First-principles data

bare W(110), reaction [C2H5S]* + HfCp(NMe2)3 → NMe2* + [C2H5S]Hf(C5H5)(NMe2)2 (HfCp(NMe2)3 = (cyclopentadienyl)tris(dimethylamido)hafnium) at a full inhibitor layer of diethyl sulfide (bound by Et2S → C2H5S* + C2H5*; 2.7 per nm²), 1.48 nm² cell by rev-vdW-DF2//r2SCAN+rVV10 (remark: not checked against measurements; from a constrained structure, not a true saddle) => transition-state energy (relative to the separated reactants) 2.21 eV, activation barrier (from the adsorbed state) 2.84 eV
amorphous SiO2 with 4.1 OH per nm², reaction O-H* + Ru(chd)(CO)3 → O-Ru(CO)3(chd·H)* (Ru(chd)(CO)3 = tricarbonyl(1,3-cyclohexadiene)ruthenium), 1.45 nm² cell, gas at 10 Pa by transition-state theory on ωB97M-V//r2SCAN+rVV10 (remark: r2SCAN+rVV10 missed its lab check on sticking probabilities; an approximate top, which may be no true saddle; one patch of a glass that a learned potential made; the product can fall back, so it assumes a further step that takes 1 s; the slab has a lower form) => log10 of the net rate per site in s⁻¹, ignoring competing reactions (150 °C) -7.9, log10 of the net rate per site in s⁻¹, ignoring competing reactions (250 °C) -9.3, log10 of the net rate per site in s⁻¹, ignoring competing reactions (350 °C) -10.3, log10 of the net rate per site in s⁻¹, ignoring competing reactions (450 °C) -11.0